Computed values

pristine p(2×2)-reconstructed Si(100) with buckled dimers, O atom (bonded to C, and to Si of the surface) of intact adsorbed acetone, coverage 0.85 × 10¹⁴ cm⁻²
functional: r2SCAN ΔSCF on r2SCAN+rVV10 geometries
core-level O 1s binding energy (from the vacuum level of the adsorbate-free surface, calibrated to one measured line): 535.93 eV

amorphous InGaZnO_x (In/Ga/Zn molar ratio 4/1/1), O atom (bonded to 3 In and 1 Zn at 1.97 to 2.33 Å), defect-free quenched configuration #1
functional: r2SCAN with semicore states
remark: such values missed their lab check; a learned potential made the glass
quadrupole coupling C_Q of ¹⁷O: -3.41 MHz

O interstitial defect in amorphous In2O3, at a site where it rests at charge 0 as a peroxide ion, with O bonded to In at 2.13 Å, and O bonded to In at 2.11 Å, In at 2.17 Å
functional: DD-PBE0
remark: a learned potential made the glass; not checked against measurements, and a related check on crystals missed; a single hole may be bound too weakly; one site in one model; includes a lasting rearrangement of the glass
transition level below conduction band (0/-1): 0.40 eV
transition level below conduction band (-1/-2): 1.09 eV
transition level above valence band (0/-1): 2.26 eV
transition level above valence band (-1/-2): 1.58 eV

a free-standing (100) film of 8 cation layers cut from anatase (I41/amd) TiO2, in-plane lattice relaxed, with areas as cut, bare
functional: r2SCAN+rVV10
remark: not checked against measurements
surface energy (mean of both faces): 0.95 J/m²
magnitude of the difference between its faces' vacuum levels: 0.00 eV

aqueous Si–N bond cleavage by HF2⁻ at a SiH-NH corner site of the Si4(NH)6 cage model of silicon nitride (other corners H-terminated), associative attack at 1 molar etchant, with 3 more water molecules included explicitly
functional: LC-ωPBE-D3(BJ)/SMD//B3LYP-D4
remark: this method missed its lab check; the change with temperature is unreliable; ωB97M-V's Si-N barriers are far below those from measured etch rates
log10 of the Eyring rate per bond in s⁻¹ (80 °C, 1 mol/L of etchant): 6.7

gas-phase reaction Ta(OEt)5 + H2S → Ta(OEt)4(SH) + EtOH
functional: r2SCAN-D4//PBE0-D3(BJ)
remark: not checked against measurements; the saddle lies below the separated products; the barrier from the reactants' complex may be much higher
activation enthalpy at 298 K (one step, from separated reactants): 1.6 kJ/mol

Co(0001) slab with a NH3 adsorbate layer, A = 0.85 nm²
functional: rev-vdW-DF2
remark: not checked against measurements
mean adsorption energy per adsorbate (negative if bound) (1.2 per nm²): -0.90 eV
mean adsorption energy per adsorbate (negative if bound) (2.4 per nm²): -0.81 eV
mean adsorption energy per adsorbate (negative if bound) (3.5 per nm²): -0.72 eV
mean adsorption energy per adsorbate (negative if bound) (4.7 per nm²): -0.64 eV
mean adsorption energy per adsorbate (negative if bound) (5.9 per nm²): -0.52 eV

methyl-terminated amorphous SiO2 with residual OH (2.8 Si-CH3 and 1.4 OH per nm²), a model of SiOCH, dicarbonyl(cyclopentadienyl)(ethyl)ruthenium adsorbed on a full inhibitor layer of bis(dimethylamino)dimethylsilane (bound by SiMe2(NMe2)2 + H* → SiC4H12N* + C2H7N; 0.7 per nm²), supercell area of 1.45 nm²
functional: rev-vdW-DF2//r2SCAN+rVV10
remark: not checked against measurements; one patch of a glass that a learned potential made; the slab may have a lower form
molecular adsorption energy (negative if bound): -0.59 eV

4H-SiC (space group P63mc), C on Si's site, in its lowest form at each charge
functional: r²SCAN
remark: not checked against measurements
relaxation volume (charge 0): -9.7 Å³
slope of the formation energy with tensile biaxial strain in the (001) plane (charge 0): 253 meV/%
slope of the formation energy with tensile strain under uniaxial stress along [100] (charge 0): 101 meV/%

O(2×1)/Mo(110) with threefold-hollow adsorption at θ_O = 0.5, O atom (bonded to C, and to 2 Mo of the surface; O-C 1.29 Å, O-surface Mo 2.20 to 2.21 Å) of intact adsorbed Mo(CO)6, coverage 0.89 × 10¹⁴ cm⁻²
functional: r2SCAN ΔSCF on r2SCAN+rVV10 geometries
remark: not checked against measurements; at best metastable, as a reacted form is lower
core-level O 1s binding-energy shift (relative to O bonded to C in gaseous hexacarbonylmolybdenum, after adding the adsorbate-free surface's work function): -3.06 eV
initial-state part of the O 1s shift (relative to O bonded to C in gaseous hexacarbonylmolybdenum, after adding the adsorbate-free surface's work function): -0.06 eV
final-state (screening) part of the O 1s shift (relative to O bonded to C in gaseous hexacarbonylmolybdenum, after adding the adsorbate-free surface's work function): -3.00 eV

amorphous InGaZnO_x (In/Ga/Zn molar ratio 1/3/2), Ga atom (neighbours O at 1.79, 1.81, 1.88 and 1.98 Å; nearest metal Ga at 2.90 Å; 2.81 Å from the defect) at interstitial H (charge +1; as a hydroxyl; nearest metals Zn at 2.4 Å, Zn at 2.5 Å, In at 2.6 Å, Ga at 2.6 Å and In at 2.7 Å)
functional: r2SCAN ΔSCF
remark: not checked against measurements; a learned potential made the glass; without the cell's charged background, about 0.2 eV higher per unit of positive charge
core-level Ga 2p binding-energy shift (relative to its element's mean in the defect-free film): 0.26 eV

AlI adsorbed on Al/Co-terminated CoAl(110)
functional: r2SCAN+rVV10//rev-vdW-DF2
remark: the same calculation in rev-vdW-DF2 missed its lab check; the slab's lower magnetic state isn't used
adsorption energy (negative if bound): -3.61 eV
formation energy (against Al(s), HI(g) and H2(g)): -2.75 eV

cyclo-C(CH2CH3)CH2CH2CH2CH adsorbed on Ir(111)
functional: r2SCAN+rVV10//rev-vdW-DF2
remark: the same calculation in rev-vdW-DF2 missed its lab check
adsorption energy (negative if bound): -1.83 eV
formation energy (against CH4(g) and H2(g)): 4.82 eV

reaction of HF(aq) with the low-k SiOCH model cluster SiF3-CH3 that cleaves the Si–C bond, associative attack at 1 molar etchant, with 3 more water molecules included explicitly
functional: r2SCAN-D4/SMD//B3LYP-D4
remark: this method missed its lab check
Gibbs energy of the reactant complex relative to the separated reactants (25 °C): 29.7 kJ/mol
Gibbs energy of the first transition state relative to the separated reactants (Si-F forms and 2 H transfers, 25 °C): 37.7 kJ/mol
Gibbs energy of the intermediate relative to the separated reactants (adduct, 25 °C): 23.0 kJ/mol
Gibbs energy of the second transition state relative to the separated reactants (Si-O forms, Si-C breaks and 2 H transfers, 25 °C): 124.7 kJ/mol
Gibbs energy of the product complex relative to the separated reactants (25 °C): -75.1 kJ/mol

lone tin atom on a free-standing one-layer InSe membrane with one missing Se atom in the top face, at its most stable site
functional: r2SCAN+rVV10
Hirshfeld moment of Sn: 0.00 μB
net spin moment: 0 μB

amorphous InGaZnO_x (In/Ga/Zn molar ratio 1/1/4), O atom (bonded to 1 In and 3 Zn at 1.93 to 2.13 Å), defect-free quenched configuration #2
functional: HSE06 on r2SCAN geometries
remark: such values missed their lab check; a learned potential made the glass
quadrupole coupling C_Q of ¹⁷O: 2.67 MHz

amorphous In-Ga-Zn oxide (In:Ga:Zn = 2:1:3), O atom (bonded to 1 In and 3 Zn at 1.97 to 2.14 Å), defect-free, quenched sample 1
functional: LAK on r2SCAN geometries
remark: such values missed their lab check; a learned potential made the glass
quadrupole coupling C_Q of ¹⁷O: -2.45 MHz

ligand exchange reaction [Ce(H2O)8]³⁺ + C2H4NO2⁻ → [Ce(C2H4NO2)(H2O)7]²⁺ + H2O in water, ligand, in any protonation state: glycinate
functional: r2SCAN-D4/SMD//B3LYP-D4 with 12 explicit outer waters
remark: the same calculation in ωB97M-V/SMD missed its lab check; the method's mean absolute error on like measurements is 1.9 log units; Ce's f orbital was held fixed, which can move it by several kJ/mol
log10 of the binding constant at 25 °C: 5.7

Al(CH3)2Br adsorbed on Al/Sc-terminated Al3Sc(111)
functional: RPBE//rev-vdW-DF2
remark: the same calculation in rev-vdW-DF2 missed its lab check; some starts fell apart, so it may be short-lived
adsorption energy (negative if bound): -0.60 eV
formation energy (against Al(s), HBr(g), CH4(g) and H2(g)): -0.36 eV

gas-phase reaction SiMe3(OMe) + H2O → SiMe2(OH)(OMe) + CH4
functional: ωB97M(2)//PBE0-D3(BJ)
reaction enthalpy at 298 K: -114.3 kJ/mol

the reaction AlH3(N(CH3)3)* → AlH3* + N(CH3)3* on Al/Ni-terminated NiAl(110) precovered with 3.7 (Cp) per nm², 1.64 nm² cell
functional: harmonic transition-state theory on RPBE//rev-vdW-DF2
remark: only an estimate, as no saddle converged; may be too fast, as any rise to the separated fragments isn't counted; the reactant is unbound in this method, so this means little
log10 of the forward rate constant in s⁻¹ (200 °C): 13.0
log10 of the forward rate constant in s⁻¹ (300 °C): 13.1
log10 of the forward rate constant in s⁻¹ (400 °C): 13.1

pair of neutral Ne and Fe atoms in vacuum, lowest-energy state found, separate α and β spatial orbitals
functional: scalar-relativistic CCSD(T)
remark: unlike r2SCAN's
net number of unpaired spins (0.25 Å apart): 0.00

ClF3 adsorbed on bare amorphous InGaZnO4, coverage 0.86 per nm², reacted: split into F2Cl (on In and O) and F (on Zn), 1 Cl-F bond opened
functional: rev-vdW-DF2//r2SCAN+rVV10
remark: not checked against measurements; one small patch, and a learned potential made the glass; other products may be lower
reactive adsorption energy from the gas (negative if exothermic): -2.42 eV

pair of neutral Mn and Kr atoms in vacuum, lowest-lying state found, measured from the free-atom dissociation limit
functional: scalar-relativistic MP2
remark: not checked against measurements
interaction energy (0.8 Å apart): 305.0 eV
interaction energy (0.9 Å apart): 186.2 eV
interaction energy (1 Å apart): 118.3 eV
interaction energy (1.1 Å apart): 77.03 eV
interaction energy (1.2 Å apart): 50.70 eV
interaction energy (1.3 Å apart): 33.98 eV